DFT results

Compound  Space group  Case  Functional  Remark  Result
an O vacancy holding one H in amorphous In-Ga-Zn oxide (In:Ga:Zn = 4:1:1)  -  mean over 3 sites with 4 In around the site  HSE06 hybrid DFT  a learned potential made the glass; not checked against measurements; the RPA puts such levels lower in energy; leaves out sites that trap nothing; some of its traps are shallow in r2SCAN, and may ionise in a larger cell  transition level (+1/-1) below E_c -1.02 eV; E_CBM − ε(+1/-1), with any energy-lowering hop made in each charge state -1.03 eV
B-Nb2O5  C2/c, monoclinic  interstitial Ti atom  HSE06 hybrid DFT  this charge state isn't settled  d_NN(Ti–O) at q = +4 1.83 angstrom; d_NN(Ti–O) at q = +3 1.92 angstrom; d_NN(Ti–O) at q = +2 1.91 angstrom
Ru(0001), with a quarter layer of O in hcp hollows (2×2)  -  reaction H2O → OH* + H* (dissociative adsorption), 1.01 nm² cell  r2SCAN+rVV10  -  R(H-O) in the transition-state geometry, bond broken 1.49 angstrom; lower limit of the transition-state imaginary frequency 188 cm⁻¹
the gas-phase dissociation PdCl2⁻ → PdCl + Cl⁻  -  -  ωB97M-V//ωB97X-D3(BJ)  not checked against measurements  E_diss at 0 K 2.72 eV
AuAl2  Fm-3m, cubic  N(i) diffusion, under 1 bar of N2, as if the solution stayed dilute and no compound formed  r2SCAN+rVV10 + harmonic transition-state theory on rescaled r2SCAN geometries and vibrations  not checked against measurements  log₁₀ of the permeability Φ (atoms m⁻¹ s⁻¹) at 100 °C -4.2; log₁₀ of the permeability Φ (atoms m⁻¹ s⁻¹) at 400 °C 5.8; log₁₀ of the permeability Φ (atoms m⁻¹ s⁻¹) at 800 °C 10.6
ZrN  Fm-3m, cubic  unsupported (110) film with a thickness of 0.49 nm, made, 3 atomic layers  PBEsol on rescaled r2SCAN geometries  -  Fermi-level DOS per atom 0.470 states/(eV atom)
bixbyite In2O3  Ia-3  P on O's site, net spin 1 μB at charge +2 and 0 μB at charge +1  r2SCAN + one-dimensional multiphonon theory with HSE06 coupling  it has rearranged away from the named sites; one charge is never the lowest (negative U); the host also self-traps holes; the repulsion is overstated; such values missed their lab check badly, and real capture can be far faster  direct NMP hole capture cross section, 300 K, charge state +1 9.2e-22 cm²
alpha-Al2O3  -  Mg incorporated on the Al sublattice  HSE06 hybrid DFT  a lower state may be missing; a further charge may be stable; not checked against measurements  lowest stable charge state -1 e